Simulation summary

optPBE-vdW gives monoclinic LaThSe4Cl4 (C2, No. 5) (remark: doubtful: the cell and its end members may not have kept one structure) an excess enthalpy over a mechanical mixture of C2/m ThSe2Cl2 and C2/m LaSe2Cl2 of -19.54 meV/atom.